Calculated properties

amorphous In-Ga-Zn oxide (In:Ga:Zn = 10:1:1), O atom (neighbours In at 2.05 Å (which has 5 O), In at 2.09 Å (6 O), In at 2.10 Å (4 O); 2.18 Å from the defect) at an O vacancy (charge +2; the missing O was bonded to 4 In; nearest metals In at 2.2 Å, In at 2.4 Å, In at 2.7 Å, In at 2.8 Å and In at 3.5 Å) by LAK ΔSCF on r2SCAN geometries (remark: not checked against measurements; a learned potential made the glass; without the cell's charged background, about 0.2 eV higher per unit of positive charge) -> O 1s core-level binding energy shift relative to the O average in the defect-free film 0.15 eV
COOH(ads) → CO(ads) + OH(ads) on Al/Cu-terminated θ CuAl<sub>2</sub>(101) by optB88-vdW//rev-vdW-DF2 (remark: not checked against measurements) -> reaction energy with each species adsorbed separately -0.52 eV
process e⁻ + HfCl<sub>3</sub>(NSi<sub>2</sub>H<sub>6</sub>) → HfCl<sub>3</sub> + NSi<sub>2</sub>H<sub>6</sub>⁻ (dissociative attachment, gas phase) by CCSD(T)//ωB97X-D3(BJ) (remark: not checked against measurements) -> thermodynamic energy threshold E<sub>thr</sub> at 0 K 2.05 eV
saddle point for the gas-phase Ga(C<sub>2</sub>H<sub>5</sub>)<sub>2</sub>(OH) + H<sub>2</sub>O → Ga(C<sub>2</sub>H<sub>5</sub>)(OH)<sub>2</sub> + C<sub>2</sub>H<sub>6</sub> protonolysis reaction, singlet PES by ωB97X-D3(BJ) -> magnitude of ν<sub>imag</sub> 1410 cm⁻¹, gallium–hydrogen interatomic distance for the additional bond joining the reactants 1.83 Å, Mayer bond order for the additional inter-reactant Ga-H bond 0.13, q<sub>Hirshfeld</sub> (first reactant fragment) 0.04 e
outward O diffusion at RuAl(110) (Al/Ru termination), O coverage 10.5 atoms/nm² (8 per cell), most weakly bound atom moving from its most stable subsurface site (depth ≤ 2.15 Å) to its most stable surface site, the rest staying adsorbed by RPBE on rescaled rev-vdW-DF2 geometries (remark: not checked against measurements; the saddle leads to a state with another adatom moved) -> E<sub>a</sub> (overall, without ZPE) 0.34 eV
HfSSe (Se-Hf-S from the bottom) on HfS<sub>2</sub> bilayer in AbC CbA stacking, atomic planes listed from the bottom, A/B/C for anions, layers strained to share one in-plane unit cell by optB86b-vdW (remark: not checked against measurements) -> potential step (top vacuum minus bottom vacuum) 38.2 mV
amorphous SnO2, one triplet O2 molecule, at one cell's bottleneck, centred 1.37 Å from the nearest atom of the undisturbed glass, closest contact O to Sn 2.18 Å by rev-vdW-DF2 on r2SCAN+rVV10 geometries (remark: not checked against measurements; a learned potential made the glass; bonds of the glass change; the search can miss sites where the gas takes an electron or reacts; what the saddle joins is unconfirmed; the barrier is only a lower bound for its path; the gas is partly an ion, which semilocal DFT favours; some of the gas's spin passes to the glass; a lower path may be missing) -> permeation barrier (highest point on the lowest-barrier path through the glass, relative to the free gas) 4.51 eV, E<sub>a</sub> for diffusion (highest transition state on the easiest route through the glass vs. the most stable site) 2.69 eV
additional cobalt atom in the amorphous MgSiO<sub>3</sub> matrix, charge q = +1, E<sub>F</sub> − E<sub>VBM</sub> = E<sub>g</sub>/2, mean of the per-cell minimum-energy sites by DD-PBE0 on r2SCAN geometries (remark: not checked against measurements; a learned potential made the glass; the glass settled further in some cells) -> solution energy (atomic Co reference) -2.77 eV